Computed values

HSE06 run on rutile SnO2 (P42/mnm), In on Sn's site, charge 0, spin 1/2, about Cs symmetry, nucleus: Sn with 6 O at 2.06 to 2.08 Å, 3.69 Å from the atom with the most spin (remark: the isotropic part lacks core polarization) finished: isotropic ¹¹⁹Sn hyperfine coupling a = 11.7 MHz, axial ¹¹⁹Sn hyperfine coupling b (A∥ = a + 2b) = -0.46 MHz